Computed values

| Compound | Case | Functional | Remark | Result |
|---|---|---|---|---|
| tetragonal rutile SnO2 | tin monovacancy, in its lowest form at each charge | HSE06 | the same atoms are lower as another defect; a doubtful state; the spin is unsure; not checked against measurements | relaxation volume in charge state 0 5.1 Å^3; rate of change of formation energy with (001) in-plane biaxial tensile strain at charge 0 -73 meV/%; rate of change of the formation energy with uniaxial-stress tensile strain along [100], q = 0, lowest value over orientations -48 meV/%; dE_f/dε for uniaxial stress ∥ [100] (ε > 0 in tension, q = 0, max. over orientations) 17 meV/% |
| m-Hf0.5Zr0.5O2 (space group P21/c) with substitutional Y at 6.25% and Sc at 6.25% of cation sites plus charge-compensating vacancies at 3.12% of O sites | stress-free, one quasi-random Hf14Zr14Y2Sc2O62 cell | LDA | not checked against measurements | orientationally averaged ε∞ 4.98 |
| an adlayer of Cp on Ni-terminated δ-Ni2Si(100) (axes b < a < c) | 1.57 nm² cell | r²SCAN+rVV10//rev-vdW-DF2 | not checked against measurements; at best metastable in rev-vdW-DF2; a forced packing, past saturation | ΔEf per adsorbate at 5.1 nm^-2 vs. CH4(g) and H2(g), mean 6.51 eV |
| lone iridium adatom at a B step on Ir(111) whose edge has silver in every second site | - | r²SCAN+rVV10 | this method missed its lab check on metal adatoms; the adatom is metastable, as it's lower once it enters or rearranges the surface; the added element's arrangement is assumed | adsorption energy at the step foot, relative to the free atom (negative = bound) -6.465 eV |